Computed values

We ran r2SCAN+SOC on p-type carriers in PdO2 (palladium dioxide) (Pnnm) (remark: The undoped crystal's own electrons and holes change the coefficient by 10 μV/K or more up to 10²⁰ per cm³ at 600 K and up to 10²¹ at 900 K, and the second set's often at heavier doping and lower temperature too. Those values, of which some even have their sign reversed, hang on the gap, and on giving electrons and holes the same relaxation time. r2SCAN usually makes a gap too narrow. HSE06 gives these bands a gap of 1.41 eV) and found that its (PF/τ)_max (300 K) is 31 ×10¹⁰ W/(m K² s), its (PF/τ)_max (600 K) is 73 ×10¹⁰ W/(m K² s) and its (PF/τ)_max (900 K) is 86 ×10¹⁰ W/(m K² s).
When free carriers (electrons) in RbSmO2 (R-3m) is calculated with r2SCAN+SOC, the (PF/τ)_max (300 K) is 11 ×10¹⁰ W/(m K² s), the (PF/τ)_max (600 K) is 30 ×10¹⁰ W/(m K² s) and the (PF/τ)_max (900 K) is 55 ×10¹⁰ W/(m K² s).
When p-type carriers in KAs4O6Br (P6/mmm) is calculated with r2SCAN+SOC, the (PF/τ)_max (300 K) is 16 ×10¹⁰ W/(m K² s), the (PF/τ)_max (600 K) is 31 ×10¹⁰ W/(m K² s) and the (PF/τ)_max (900 K) is 36 ×10¹⁰ W/(m K² s).
When free carriers (electrons) in Al2CTe (I-42d) is calculated with r2SCAN+SOC (remark: The undoped crystal's own electrons and holes change the coefficient by 10 μV/K or more up to 10¹⁸ per cm³ at 900 K, and the second set's often at heavier doping and lower temperature too. Those values hang on the gap, and on giving electrons and holes the same relaxation time. r2SCAN usually makes a gap too narrow. HSE06 gives these bands a gap of 1.26 eV), the peak relaxation-time-normalized power factor at 600 K with S at least 100 μV K⁻¹ in absolute value is 6.8 ×10¹⁰ W/(m K² s) and the peak relaxation-time-normalized power factor at 900 K with S at least 100 μV K⁻¹ in absolute value is 15 ×10¹⁰ W/(m K² s).
When free carriers (electrons) in PrAsS (Pnma) is calculated with HSE06, the peak relaxation-time-normalized power factor at 600 K with S at least 100 μV K⁻¹ in absolute value is 22 ×10¹⁰ W/(m K² s) and the peak relaxation-time-normalized power factor at 900 K with S at least 100 μV K⁻¹ in absolute value is 47 ×10¹⁰ W/(m K² s).
When p-type carriers in Ba3MoO6 (R-3) is calculated with r2SCAN+SOC (remark: The holes are so heavy that they may hop rather than move in bands, which the calculation assumes), the (PF/τ)_max (300 K) is 9.0 ×10¹⁰ W/(m K² s), the (PF/τ)_max (600 K) is 13 ×10¹⁰ W/(m K² s) and the (PF/τ)_max (900 K) is 15 ×10¹⁰ W/(m K² s).
When free carriers (electrons) in NbO2 (niobium dioxide) (C2/m) is calculated with HSE06+SOC, the (PF/τ)_max (300 K) is 7.2 ×10¹⁰ W/(m K² s), the (PF/τ)_max (600 K) is 16 ×10¹⁰ W/(m K² s) and the (PF/τ)_max (900 K) is 22 ×10¹⁰ W/(m K² s).
We ran r2SCAN+SOC on p-type carriers in ordered AuBSe0.5S1.5 (C2) and found that its peak relaxation-time-normalized power factor at 300 K with S at least 100 μV K⁻¹ in absolute value is 4.0 ×10¹⁰ W/(m K² s).
When electrons in LiBaAs (P-6m2) is calculated with r2SCAN+SOC (remark: The undoped crystal's own electrons and holes change the coefficient by 10 μV/K or more up to 10¹⁸ per cm³ at 900 K, and the second set's often at heavier doping and lower temperature too. Those values hang on the gap, and on giving electrons and holes the same relaxation time. r2SCAN usually makes a gap too narrow. HSE06 gives these bands a gap of 1.20 eV), the (PF/τ)_max (300 K) is 29 ×10¹⁰ W/(m K² s), the (PF/τ)_max (600 K) is 60 ×10¹⁰ W/(m K² s) and the (PF/τ)_max (900 K) is 85 ×10¹⁰ W/(m K² s).
When p-type carriers in BiAlTeO6 (P312) is calculated with r2SCAN+SOC, the peak relaxation-time-normalized power factor at 300 K with S at least 100 μV K⁻¹ in absolute value is 6.8 ×10¹⁰ W/(m K² s).
We ran r2SCAN+SOC on electrons in Ge2Sb2Se5 (P-3m1) (remark: The undoped crystal's own electrons and holes change the coefficient by 10 μV/K or more up to 10²⁰ per cm³ at 300 K, up to 10²⁰ at 600 K and up to 10²¹ at 900 K, and the second set's often at heavier doping and lower temperature too. Those values hang on the overlap, and on giving electrons and holes the same relaxation time. r2SCAN can close a real gap. HSE06 gives these bands no gap) and found that its (PF/τ)_max (300 K) is 7.6 ×10¹⁰ W/(m K² s), its (PF/τ)_max (600 K) is 18 ×10¹⁰ W/(m K² s) and its (PF/τ)_max (900 K) is 23 ×10¹⁰ W/(m K² s).
We ran HSE06+SOC on p-type carriers in Ba2ZrGeO6 (Fm-3m) and found that its (PF/τ)_max (300 K) is 36 ×10¹⁰ W/(m K² s), its (PF/τ)_max (600 K) is 66 ×10¹⁰ W/(m K² s) and its (PF/τ)_max (900 K) is 81 ×10¹⁰ W/(m K² s).